compound & space group & system & functional & remark & result & observed \\
\hline
MgMnPd2 & Pmma & - & r²SCAN & - & magnetic moment 0.0 μB per atom & - \\
InTiN$_2$ & P4/nmm, no. 129 & - & r²SCAN & - & formation energy -0.7 eV per atom & - \\
MnAs$_2$O$_6$ & P$\bar{3}$1m, no. 162 & - & r²SCAN & - & shear modulus 75 GPa; Young's modulus 194 GPa & - \\
LaAlSiS$_5$ & C2/c, no. 15 & - & r2SCAN+rVV10 & - & density 3.49 g/cm³; cohesive energy 4.99 eV/atom & - \\
Sr$_2$IrO$_5$ & P2$_1$/c, no. 14 & - & r²SCAN & - & shear modulus 51 GPa; Young's modulus 130 GPa & - \\
Zn$_2$AuSbO$_6$ & Pbam, no. 55 & - & r2SCAN+rVV10 & - & density 7.76 g/cm³; energy above competing phases 43 meV/atom; cohesive energy 3.98 eV/atom & - \\
La$_2$Sc$_3$Ni$_5$ & P4/nmm, no. 129 & - & r²SCAN & - & formation energy -0.3 eV per atom & - \\
A15 Nb$_3$Os & - & - & r²SCAN & - & density 11.43 g/cm³; energy above competing phases -60 meV/atom; cohesive energy 7.16 eV/atom; states at Fermi level 0.65 per eV per atom & density = 11.59 g/cm³ \\
W$_3$Mo$_3$Co$_4$Be$_2$C$_2$ & F$\bar{4}$3m, no. 216 & - & r²SCAN & - & bulk modulus 271 GPa & - \\
W$_2$Al$_4$Si & C2/m, no. 12 & - & r²SCAN & - & volume 15 Å³ per atom & - \\
PtO(SeO$_4$) & I$\bar{4}$, no. 82 & - & r2SCAN+rVV10 & - & formation energy -0.4 eV per atom & - \\
K$_2$V$_2$S$_5$ & C2/c, no. 15 & - & r2SCAN+rVV10 & - & magnetic moment 0.2 μB per atom & - \\
BeB$_2$ (beryllium diboride) & P6$_3$/mmc, no. 194 & - & r²SCAN & - & calculated band gap 0.0 eV & - \\
spinel Sn3N4 & Fd-3m & - & r2SCANh & - & calculated least direct gap 1.69 eV; density 7.51 g/cm³ & band gap = 1.55 eV (γ, spinel), density = 7.42 g/cm³ (γ, spinel) \\
Ba2ZnSb2 & Ibam & - & r2SCAN+rVV10 & - & magnetic moment 0.0 μB per atom & - \\
Lu$_3$O$_4$ & Fd$\bar{3}$m, no. 227 & - & r²SCAN & - & volume 15 Å³ per atom & - \\
NiW2O7 & Pa-3 & - & r2SCAN+U+rVV10 & - & formation energy -1.9 eV per atom & - \\
LaFeSnO$_5$ & Pbam, no. 55 & - & r2SCAN+U+rVV10 & - & formation energy -2.5 eV per atom & - \\
ZrTa$_2$Zn & P4mm, no. 99 & - & r²SCAN & - & density 11.78 g/cm³; energy above competing phases 70 meV/atom; cohesive energy 5.86 eV/atom; states at Fermi level 0.86 per eV per atom & - \\
Cu$_5$GaO$_3$S & Cmc2$_1$, no. 36 & - & r2SCAN+rVV10 & - & volume 13 Å³ per atom & - \\
MnGe (manganese monogermanide) & P6/mmm, no. 191 & - & r²SCAN & - & volume 15 Å³ per atom & - \\
WFe$_3$ & Cmcm, no. 63 & - & r²SCAN & - & density 11.65 g/cm³; energy above competing phases 147 meV/atom; cohesive energy 5.34 eV/atom; states at Fermi level 0.70 per eV per atom & - \\
Fe$_3$Co$_3$C & Pbcm, no. 57 & - & r²SCAN & - & largest atomic moment 2.35 μB; magnetisation 1.99 T; size of the spin polarisation at Fermi level 62 %; lead of parallel spins over the best other order 29 meV per magnetic atom & - \\
TiNb4Te8 & P63/mmc & - & r2SCAN+rVV10 & the magnetic order is undecided & magnetic moment 0.0 μB per atom & - \\
K$_2$NbSe$_3$ & P6$_3$/mcm, no. 193 & - & r2SCAN+rVV10 & the magnetic order is undecided & magnetic moment 0.2 μB per atom & - \\
Li2V(PO4)F2 & Pnma & - & HSE06 & the magnetic order is undecided & largest atomic moment 1.53 μB; magnetisation 0.22 T; lead of parallel spins over the best other order 0.0 meV per magnetic atom & - \\
Ag$_4$MnO$_3$S & P1, no. 1 & - & r2SCAN+rVV10 & the magnetic order is undecided & largest atomic moment 4.23 μB; magnetisation 0.00 T; size of the spin polarisation at Fermi level 0.00 %; lead of parallel spins over the best other order -31 meV per magnetic atom & - \\
Ga$_2$GeO$_5$ & C2/c, no. 15 & - & r²SCAN & - & formation energy -2.0 eV per atom & - \\
Ca$_3$CSe & C2/m, no. 12 & no spin & r²SCAN & - & formation energy -1.0 eV per atom & - \\
La$_5$Cu$_4$AgAl$_{15}$ & I4mm, no. 107 & no spin & r²SCAN & - & formation energy -0.5 eV per atom & - \\
Fe$_3$Ga & Pm$\bar{3}$n, no. 223 & - & r²SCAN & - & formation energy -0.1 eV per atom & - \\
SbF3 & P4212 & no spin & r²SCAN & - & formation energy -2.4 eV per atom & SbF3 (Ama2): formation enthalpy = -216.6 kcal/mol (298 K) \\